Simulation summary

## hexagonal Ru$_{2}$B$_{3}$ in No. 194
WC results
electronic DOS in a window of about ±0.4 eV centered on the Fermi energy: 0.210 states/eV per atom

## monoclinic Hf$_{8}$C$_{2}$N$_{3}$ in No. 12, neutral vacant C site (Va$_\text{C}$), 26-atom cell
r²SCAN+SOC results
electronic DOS in a window of about ±0.4 eV centered on the Fermi energy: 0.445 states/eV per atom

## rhombohedral SnAg$_{2}$PdMg$_{4}$ in No. 166
DFT (PBEsol) results
electronic DOS in a window of about ±0.4 eV centered on the Fermi energy: 0.292 states/eV per atom

## orthorhombic PtV$_{5}$C$_{2}$ in No. 71
DFT (PBEsol) results
electronic DOS in a window of about ±0.4 eV centered on the Fermi energy: 0.867 states/eV per atom
Hill-averaged shear modulus G$_{H}$: 90.43 GPa
E$_{Hill}$: 243.3 GPa
Hill-averaged Poisson ratio: 0.345
longitudinal sound speed in the polycrystalline material: 6.602 km/s
v$_{t}$ (polycrystal): 3.209 km/s

## hexagonal Sn$_{3}$AgZr$_{5}$ in No. 193, neutral vacant Ag site (Va$_\text{Ag}$), 36-atom cell
r²SCAN+SOC results
electronic DOS in a window of about ±0.4 eV centered on the Fermi energy: 0.688 states/eV per atom

## triclinic MoTaS$_{3}$Se in No. 1
hybrid DFT (HSE06) results
electronic DOS in a window of about ±0.4 eV centered on the Fermi energy: 0.335 states/eV per atom

## trigonal Sn$_{2}$Ru$_{3}$Sc in No. 164, neutral vacant Ru site (Va$_\text{Ru}$) (next to 6 Ru, 1 Sc and 7 Sn), 36-atom cell
DFT (PBEsol) results
remark: doubtful
electronic DOS in a window of about ±0.4 eV centered on the Fermi energy: 0.446 states/eV per atom

## tetragonal BiAg$_{4}$Ba$_{2}$As$_{3}$ in No. 115, neutral Ag self-interstitial (Ag$_\text{i}$), 30-atom cell
DFT (PBEsol) results
electronic DOS in a window of about ±0.4 eV centered on the Fermi energy: 0.228 states/eV per atom

## orthorhombic CuPt$_{4}$La$_{2}$Si$_{3}$ in No. 21, As substitutional on Si (As$_\text{Si}$) (5-fold site), 1 in 9
DFT (r2SCAN) results
electronic DOS in a window of about ±0.4 eV centered on the Fermi energy: 0.456 states/eV per atom

## Ca2Au8Sn in P-1
r²SCAN-L results
electronic DOS in a window of about ±0.4 eV centered on the Fermi energy: 0.341 states/eV per atom

## tetragonal Rh$_{2}$LaB$_{2}$N in No. 139
MS-PBEl results
electronic DOS in a window of about ±0.4 eV centered on the Fermi energy: 0.166 states/eV per atom

## monoclinic BiRuAs in No. 14
DFT (r2SCAN) results
electronic DOS in a window of about ±0.4 eV centered on the Fermi energy: 0.619 states/eV per atom

## tetragonal Pt$_{14}$MnNb in No. 123
HISS results
electronic DOS in a window of about ±0.4 eV centered on the Fermi energy: 0.490 states/eV per atom
spin polarisation near the Fermi level: -27.02 %
max. atomic spin moment m$_{s}$: 4.440 μB

## hexagonal Ti$_{5}$Ge$_{3}$ in No. 193
TASK results
electronic DOS in a window of about ±0.4 eV centered on the Fermi energy: 0.604 states/eV per atom

## orthorhombic UPO$_{4}$Cl in No. 63, S substitutional on Cl (S$_\text{Cl}$), 1 in 4
v2-sregTM results
remark: doubtful
electronic DOS in a window of about ±0.4 eV centered on the Fermi energy: 0.304 states/eV per atom
spin polarisation near the Fermi level: 99.92 %

## orthorhombic Sn$_{4}$La$_{3}$Ca$_{3}$ in No. 38
r²SCAN+D3(BJ)+SOC results
electronic DOS in a window of about ±0.4 eV centered on the Fermi energy: 0.547 states/eV per atom

## Mg3Y3Au2Ga in P-62m, neutral Ga interstitial, 27-atom cell
rev-vdW-DF2 results
electronic DOS in a window of about ±0.4 eV centered on the Fermi energy: 0.553 states/eV per atom

## Ti4RhBi2 in C2/c, neutral Bi-on-Rh antisite, 28-atom cell
r²SCAN+SOC results
electronic DOS in a window of about ±0.4 eV centered on the Fermi energy: 1.007 states/eV per atom

## Ta4V2C3 in P3m1, Hf substituting for Ta (site 3 of 4), 1 in 16
DFT (r2SCAN) results
electronic DOS in a window of about ±0.4 eV centered on the Fermi energy: 0.386 states/eV per atom

## orthorhombic Bi$_{2}$Rh$_{2}$Y in No. 59, neutral Bi self-interstitial (Bi$_\text{i}$), 30-atom cell
hybrid DFT (HSE06) results
electronic DOS in a window of about ±0.4 eV centered on the Fermi energy: 0.406 states/eV per atom

## trigonal Al$_{3}$Cu$_{8}$Ru in No. 156
hybrid DFT (HSE06) results
electronic DOS in a window of about ±0.4 eV centered on the Fermi energy: 0.299 states/eV per atom

## rhombohedral Cr$_{3}$Ta$_{4}$C$_{7}$ in No. 146, F substitutional on C (F$_\text{C}$) (site 3 of 3), 7.14% F
DFT (r2SCAN) results
electronic DOS in a window of about ±0.4 eV centered on the Fermi energy: 0.254 states/eV per atom
spin polarisation near the Fermi level: -1.10 %
net magnetic moment of the simulation cell (spin only): 13.24 μB
max. atomic spin moment m$_{s}$: 2.292 μB

## Ru3CuAl4 in Pmmm, neutral Cu vacancy, 32-atom cell
hybrid DFT (HSE06) results
electronic DOS in a window of about ±0.4 eV centered on the Fermi energy: 0.212 states/eV per atom

## A15 AlV$_{3}$, Be substitutional on Al (Be$_\text{Al}$), 1 in 8
DFT (r2SCAN) results
electronic DOS in a window of about ±0.4 eV centered on the Fermi energy: 1.380 states/eV per atom